Calculated properties

crystal	case	method	remark	adsorption energy (negative if bound) [eV]
SiH$_3$N(CH$_3$)$_2$ adsorbed on the Si-precovered (2.6 nm⁻²), Ni/Si-terminated (111) surface of NiSi	cell cross-section 1.16 nm^2	rev-vdW-DF2	this method missed its lab check on clean surfaces	-0.90
MeOH adsorbed on hydroxylated rutile SnO2(110), with 4.7 terminal OH and 4.7 bridging OH per nm²	coverage 0.78 per nm², intact	r²SCAN+rVV10	not checked against measurements; depends on the slab's thickness	-0.67